monoclinic Ba-Ni-Ag compound Ba8NiAg2 [C2/m]; r²SCAN+rVV10; states at the Fermi level: 0.69 per eV per atom
tetragonal Ca-Hf-Cu compound CaHfCu2 [P4/mmm]; r²SCAN; states at the Fermi level: 0.63 per eV per atom
TiCrGaC [P-6m2]; r²SCAN; states at the Fermi level: 0.26 per eV per atom
orthorhombic Sr-Pt-Sn compound SrPtSn [Pnma]; r²SCAN; states at the Fermi level: 0.39 per eV per atom